Computed values

formula & case & method & remark & ¹⁷O quadrupolar coupling constant C_Q [MHz] \\
\hline
amorphous InGaZnO4 & O atom (bonded to 3 In at 2.06 to 2.13 Å), defect-free, quenched sample 4 & r2SCAN with semicore states & such values missed their lab check; a learned potential made the glass & 4.75 \\